At the HSE06 level, the v_Hf–S_O complex in m-hafnium oxide (remark: S_O–v_Hf can rearrange into a lower defect; v_Hf(-4) may not be converged) shows an association energy for Fermi energy at the conduction band edge (energy released on pairing) of 1.83 eV.

According to r2SCAN, F on O's site next to W on Hf's site in HfZrO4 (Pc) (an ordered alloy) has an association energy for F_O (q = +1) + W_Hf (q = +2) ⇌ (F_O-W_Hf) (q = +3) (energy released on pairing) of -0.43 eV, an association energy for F_O (q = +1) + W_Hf (q = +1) ⇌ (F_O-W_Hf) (q = +2) (energy released on pairing) of -0.24 eV, an association energy for F_O (q = +1) + W_Hf (q = 0) ⇌ (F_O-W_Hf) (q = +1) (energy released on pairing) of -0.01 eV, an association energy for F_O (q = +1) + W_Hf (q = -1) ⇌ (F_O-W_Hf) (q = 0) (energy released on pairing) of 0.29 eV and an association energy for F_O (q = +1) + W_Hf (q = -2) ⇌ (F_O-W_Hf) (q = -1) (energy released on pairing) of 0.57 eV.

According to HSE06, Sc on Al's site next to Ti on Al's site in wurtzite AlN (P63mc) has an association energy for Fermi energy at the valence band edge (energy released on pairing) of 0.07 eV, an association energy for Fermi energy at mid-gap (energy released on pairing) of 0.07 eV, an association energy for Fermi energy at the conduction band edge (energy released on pairing) of 0.25 eV and an association energy for neutral pair from neutral constituents (energy released on pairing) of 0.09 eV.

According to PBE0, Al on Si's site next to Hf on Si's site in β-Si3N4 (P63/m) has an association energy for Al_Si (q = 0) + Hf_Si (q = 0) ⇌ (Al_Si-Hf_Si) (q = 0) (energy released on pairing) of 0.08 eV and an association energy for Al_Si (q = -1) + Hf_Si (q = 0) ⇌ (Al_Si-Hf_Si) (q = -1) (energy released on pairing) of -0.03 eV.

At the HSE06 level, the N_i–P_C complex in 4H-silicon carbide (P63mc) (remark: N_i can rearrange into a lower defect) shows an association energy for Fermi energy at the valence band edge (energy released on pairing) of -0.76 eV, an association energy for Fermi energy at mid-gap (energy released on pairing) of 0.07 eV, an association energy for Fermi energy at the conduction band edge (energy released on pairing) of 0.55 eV and an association energy for neutral pair from neutral constituents (energy released on pairing) of 1.64 eV.

According to r2SCAN, the Mg_C–Ge_C complex in diamond (carbon) has an association energy for Ge_C (q = 0) + Mg_C (q = +1) ⇌ (Ge_C-Mg_C) (q = +1) (energy released on pairing) of 1.91 eV, an association energy for Ge_C (q = 0) + Mg_C (q = 0) ⇌ (Ge_C-Mg_C) (q = 0) (energy released on pairing) of 2.60 eV, an association energy for Ge_C (q = 0) + Mg_C (q = -1) ⇌ (Ge_C-Mg_C) (q = -1) (energy released on pairing) of 0.39 eV and an association energy for Ge_C (q = 0) + Mg_C (q = -2) ⇌ (Ge_C-Mg_C) (q = -2) (energy released on pairing) of -1.47 eV.

At the HSE06 level, Sr on Zr's site next to Sr on Zr's site in monoclinic ZrO2 (P21/c) (remark: the host may rearrange around Sr_Zr–Sr_Zr(0); the host may rearrange around Sr_Zr(0)) shows an association energy for neutral pair from neutral constituents (energy released on pairing) of 1.41 eV.

At the HSE06 level, the v_N–C_N complex in gallium nitride (GaN) shows an association energy for Fermi energy at mid-gap (energy released on pairing) of 0.64 eV, an association energy for Fermi energy at the conduction band edge (energy released on pairing) of 0.54 eV and an association energy for neutral pair from neutral constituents (energy released on pairing) of 2.94 eV.

According to r2SCAN, the As_Si–Al_Si complex in silicon (Si) has an association energy for Al_Si (q = -1) + As_Si (q = +1) ⇌ (Al_Si-As_Si) (q = 0) (energy released on pairing) of 0.82 eV.

According to HSE06, the O_i–H_i complex in sapphire (alumina) (remark: the host may rearrange around H_i–O_i(+3); the host may rearrange around O_i(+2)) has an association energy for Fermi energy at the valence band edge (energy released on pairing) of -0.20 eV.

According to HSE06, the O_i–Ge_La complex in A-lanthanum oxide (remark: the host may rearrange around O_i(+2)) has an association energy for Fermi level at the host's own trapped hole's level (energy released on pairing) of -0.04 eV.

At the HSE06 level, the v_Si–C_Si complex in α-quartz silica (P3221) (remark: C_Si–v_Si(0) may not be converged; C_Si–v_Si can rearrange into a lower defect) shows an association energy for C_Si (q = 0) + v_Si (q = 0) ⇌ (C_Si-v_Si) (q = 0) (energy released on pairing) of 0.67 eV.